Simulation summary

crystal	case	method	remark	m*$_{opt}$ ∥ c (undoped host, rigid bands, same n) [m_e]	optical effective mass perpendicular to the c axis (undoped host, rigid bands, same electron concentration) [m_e]
InGaZnO4 (R3m) with Tl on 6.25% of the Zn sites (7.7×10²⁰ cm⁻³)	crystal with Ga and Zn in separate layers, periodic array of neutral dopants, at the undoped r2SCAN lattice, no spin-orbit coupling	LAK on r2SCAN geometries	the same calculation in HSE06 missed its lab check	0.400	0.391
bulk SnO$_{2}$ (P42/mnm) in which I substitutes for 2.08 mol% of the O (dopant density 1.1×10²¹ cm⁻³)	periodic neutral doping, host r2SCAN lattice, single mirror plane at the site, without spin-orbit coupling	LAK on r2SCAN geometries	the same calculation in HSE06 missed its lab check; another form is close in energy, and other methods may prefer it	0.358	0.439